[HSE06] ordered Sn0.5Ge0.5Se2 in P1, Te incorporated on the Se sublattice (site 3 of 4), 1-in-24 replacement: calculated largest energy gap near the Fermi level = 2.148 eV, calculated E_gap (HOMO-LUMO) = 2.148 eV
[r2SCAN] In2Ga2STe3 in R3m (remark: without LO-TO splitting): ω_max(Γ) = 168 cm-1
[PBEsol] TiTa2 in I4/mmm, (110) slab, film thickness 9.3 Å: work function = 4.81 eV
[r²SCAN+D3(BJ)+SOC] ZnBi2F12 in P-1: volume per atom = 13.6 A^3/atom
[SCAN] HfPd5Al in P4/mmm (remark: doubtful: it includes the strain energy of another functional's geometry): ΔHf = -0.89 eV atom⁻¹
[optB88-vdW] Fe2CoNiGe8 in Immm (remark: doubtful: it includes the strain energy of another functional's geometry): ΔHf = -0.06 eV atom⁻¹
[r²SCAN+SOC] CaRhN in P4/mmm, (110) slab, film thickness 5.0 Å: mean density of states in a window of roughly ±0.2 eV centred on EF = 0.335 states/eV per atom
[HSE06] Ir2RhCo3 in P3m1: magnetic moment = 1.10 μB/atom
[PET-OMat-S (machine-learned potential)] Ag2CuAl2 in Imm2, (010) slab, film thickness 3.8 Å: γ_surf = 1.08 J m⁻²
[PBEsol] Fr2TaCl6 in Fm-3m, (111) slab, film thickness 6.0 Å: work function = 3.18 eV
[PBEsol] V6BC3 in C2/m: bulk elastic modulus = 275 GPa
[LDA] RuZnO4 in P2/c, (001) surface, 5.0 Å film: work function = 6.05 eV